DFT results

r2SCAN predicts that Pd2AuZn2 in P4/mbm has a density of states at the Fermi level with spin-orbit coupling of 0.29 per eV per atom.

r2SCAN+rVV10 predicts that HoAl3Cl12 in P3112 has a ⟨q_Bader⟩(Ho) of 2.14 e, a ⟨q_Bader⟩(Al) of 2.46 e and a ⟨q_Bader⟩(Cl) of -0.79 e.